Task: estimate the r2SCAN+rVV10 result for AuCdClSe [C2/m].
Answer: ΔHf -0.60 eV per atom

Q: What does r2SCAN meta-GGA give for Cu2MgSe4Si [Pmn21]?
A: The ΔHf is -0.64 eV per atom.

Q: What does r2SCAN meta-GGA give for BaAl2Si2 [Pnma]?
A: The ΔHf is -0.37 eV per atom.

Task: estimate the r2SCAN+rVV10 result for half-Heusler AuLiSb.
Answer: ΔHf -0.47 eV per atom

Task: estimate the r2SCAN meta-GGA result for vanadium hemicarbide (V2C) [Pbcn].
Answer: ΔHf -0.56 eV per atom
When V2C (phase not stated) is measured, the formation enthalpy is -146 kJ/mol (298 K).

Q: What does r2SCAN+rVV10 give for BiI4LiO12 [Cc]?
A: The ΔHf is -0.71 eV per atom.

Task: estimate the vdW-DF-cx result for Al2C2Th [P-3m1].
Answer: ΔHf -0.35 eV per atom

Task: estimate the r2SCAN+D4 result for NO3PZr [C2/m].
Answer: ΔHf -2.65 eV per atom

Q: What does r2SCAN meta-GGA give for BiCl2LaS2 [Pmn21]?
A: The ΔHf is -1.73 eV per atom.

Q: What does r2SCAN meta-GGA give for NbRe [Pm-3m]?
A: The ΔHf is -0.36 eV per atom.

Task: estimate the r2SCAN meta-GGA result for FeOs4Ru [P-6m2].
Answer: ΔHf 0.06 eV per atom

Task: estimate the r2SCAN meta-GGA result for Ge3LuO9Rb3 [P63/mmc].
Answer: ΔHf -2.20 eV per atom

Task: estimate the r2SCAN meta-GGA result for Cd2NaPd2Pt [P4/mmm].
Answer: ΔHf -0.29 eV per atom

Task: estimate the r2SCAN+rVV10 result for AgP2PtSr2 [Pmma].
Answer: ΔHf -1.04 eV per atom

Task: estimate the r2SCAN meta-GGA result for AsHNaNi [P-6m2].
Answer: ΔHf -0.20 eV per atom

Task: estimate the GGA-PBEsol result for Ca2GaLi [Fm-3m].
Answer: ΔHf -0.28 eV per atom

Q: What does r2SCAN+rVV10 give for BO3RbTl2 [P213]?
A: The ΔHf is -1.69 eV per atom.

Task: estimate the r2SCAN+rVV10 result for Nb3S4 [P63/m].
Answer: ΔHf -1.31 eV per atom

Task: estimate the r2SCAN+rVV10 result for antifluorite sodium monosulfide [Fm-3m].
Answer: ΔHf -1.27 eV per atom
Experimentally, it has a formation enthalpy of -372 kJ/mol, or -1.29 eV/atom (cubic, 298 K).

Task: estimate the r2SCAN meta-GGA result for rhombohedral KIO3 [R3m].
Answer: ΔHf -0.99 eV per atom
When KIO3 (P1) is measured, the formation enthalpy is -508.4 kJ/mol (298 K).

Task: estimate the r2SCAN+rVV10 result for In2Ni3S2 [R-3m].
Answer: ΔHf -0.50 eV per atom

Q: What does r2SCAN+rVV10 give for Cl6Cs2GeZn [R3m]?
A: The ΔHf is -1.70 eV per atom.

Task: estimate the r2SCAN meta-GGA result for NTiZr [Imma].
Answer: ΔHf -1.42 eV per atom

Q: What does r2SCAN+rVV10 give for NOPa [P4/nmm]?
A: The ΔHf is -3.08 eV per atom.